First-principles data

- clean β-Si3N4(0001) surface, C atom (bonded to O, and to N and Si of the surface) of intact adsorbed CO, areal coverage of 0.67 per square nanometer: r2SCAN+rVV10 (remark: the surface is metastable, as it has a lower form) length of the C–O bond 1.34 Å, d(C–N_surf) 1.33 Å, d(C–Si_surf) 2.17 Å, z − z(top heavy atom of the adsorbate-free surface) 0.4 Å
- hexafluoroacetylacetone (enol) adsorbed on bare rutile SnO2(110), coverage 0.78 per nm², intact: rev-vdW-DF2//r2SCAN+rVV10 (remark: not checked against measurements; depends on the slab's thickness; at best metastable, as a reacted form is lower in r2SCAN+rVV10) adsorption energy (negative if bound) -1.76 eV